Computed values

- Al3RuTa2 (space group P6_3/mmc): r²SCAN a-axis lattice constant 5.117 angstrom, cell parameter along the c axis 8.074 angstrom
- Cs2NiPo2 (space group Immm), (010) surface, 8.4 Å film: HSE12 calculated lowest direct bandgap 1.620 eV
- CuSi2Zr (space group P4/nmm), neutral missing Zr atom (V(Zr)), 32-atom supercell, referenced to the pure elements: r²SCAN formation energy E_f 5.1 eV
- OZn (space group P3m1), neutral missing Zn atom (V(Zn)) (site 1 of 6), calculated in a cell of 36 atoms: r²SCAN average outward displacement of the defect's nearest neighbors 0.263 angstrom, maximum host-atom displacement 0.274 angstrom
- P4PdSr3 (space group Immm): SevenNet-0 (machine-learned potential) (remark: without LO-TO splitting) highest optical phonon frequency at Γ 387 cm-1
- AsC2Hf4Se (space group P-6m2), (11-20) facet, 8.5 Å slab: HSE06 work function φ 3.7 eV
- Br2Cl4K2Mn (space group I4/mmm), (101) facet, 11.3 Å slab: GGA-PBEsol calculated E_gap 1.0 eV
- CaN4O8Ta4Zn3 (space group P-42m): HSE06 average volume per atom 12 A^3/atom
- CdI2-type HfTe2, Hf-site K (K(Hf)), 1 out of 9: r²SCAN+rVV10 substitutional energy 3.2 eV
- wolframite-type InNbO4, In-site Mo (Mo(In)), 1 out of 4: B3PW91 (remark: doubtful) calculated widest DOS gap near the Fermi level EF 2.443 eV
- Co6Fe5Si (space group Immm): GGA-PBEsol (remark: without LO-TO splitting) highest optical phonon frequency at Γ 342 cm-1
- Co2Ni7, (11-20) film, about 8 Å thick ({211} on the underlying cubic axes), with Fe for the outermost Ni: HSE06 calculated E_gap 0.0 eV
- AlGaSe8W2 (space group Cm): SG4 ΔE_mix vs. C2/m WAlSe4 and C2/m WGaSe4 1.145 meV atom⁻¹
- GeLa2Ni2Si (space group P4mm), Si-site Ga (Ga(Si)), 1 out of 4: HSE06 DOS within ~0.4 eV of EF 0.515 states/eV per atom
- famatinite-type Cu3SbSe4: MS-PBEl DOS within ~0.4 eV of EF 0.338 states/eV per atom
- BaGePtSr (space group R3m), (11-20) facet, 11.0 Å slab: GGA-PBEsol DOS within ~0.2 eV of EF 0.853 states/eV per atom